{"formula": "F-doped Σ3 (112)[1-10] symmetric tilt grain boundary of fcc Al", "case": "most stable site, one solute atom per 0.78 nm²", "xc": "DFT (r2SCAN)", "shortest F–Al interatomic distance involving the solute [Å]": 1.85, "Q_Bader(F solute) [e]": -1.02, "Voronoi volume V_V of solute F [Å3]": 16.4}
{"formula": "interstitial F at the Σ7 (321)[-111] symmetric tilt grain boundary in CsCl-type RuAl", "case": "most stable site, one solute atom per 1.00 nm²", "xc": "DFT (r2SCAN)", "shortest F–Al interatomic distance involving the solute [Å]": 1.91, "shortest F–Ru interatomic distance involving the solute [Å]": 2.19, "Q_Bader(F solute) [e]": -0.95, "Voronoi volume V_V of solute F [Å3]": 11.7}